Simulation summary

At the vdW-DF2 level, Ga2Y2ScN5 (R3m) shows a calculated lowest direct bandgap of 1.531 eV. According to HSE, Mg7S2Se3Te2 (R3m) has a calculated lowest direct bandgap of 2.225 eV.